Calculated properties

PdBi2 (space group I4/mmm) by r2SCAN meta-GGA -> crystal density 11.50 g/cc, decomposition energy ΔE$_d$ (compound minus competing phases) 63 meV/atom, cohesive energy of the solid 3.04 eV atom⁻¹, N(E$_F$) 0.43 per eV per atom [experiment: density 11.87 g/cm³ (β, X-ray density)]
Ca4PdCd3 (space group Im-3m) by DFT (PBEsol) -> crystal density 4.98 g/cc, N(E$_F$) 0.68 per eV per atom
Ti$_2$RhB$_2$ (space group #127) by r2SCAN meta-GGA -> crystal density 6.65 g/cc, decomposition energy ΔE$_d$ (compound minus competing phases) 54 meV/atom, cohesive energy of the solid 6.38 eV atom⁻¹, N(E$_F$) 0.48 per eV per atom
Tl$_2$Pd$_5$Se$_6$ (space group #166) by r2SCAN meta-GGA -> crystal density 8.07 g/cc, cohesive energy of the solid 3.48 eV atom⁻¹, N(E$_F$) 0.198 per eV per atom
CsCdScSe3 (space group Cmcm) by r²SCAN+rVV10 -> crystal density 5.00 g/cc, decomposition energy ΔE$_d$ (compound minus competing phases) 37 meV/atom, cohesive energy of the solid 3.87 eV atom⁻¹
Ba$_2$BiPtO$_6$ (space group #225) by r2SCAN meta-GGA -> crystal density 8.54 g/cc, decomposition energy ΔE$_d$ (compound minus competing phases) 64 meV/atom, cohesive energy of the solid 4.71 eV atom⁻¹, N(E$_F$) 0.56 per eV per atom
Cs2NaBiBr6 (space group I4/m, No. 87) by r²SCAN+rVV10 -> crystal density 4.48 g/cc, decomposition energy ΔE$_d$ (compound minus competing phases) 5 meV/atom, cohesive energy of the solid 2.98 eV atom⁻¹
Pr$_4$O$_5$Se (space group #8) by r2SCAN meta-GGA -> crystal density 6.45 g/cc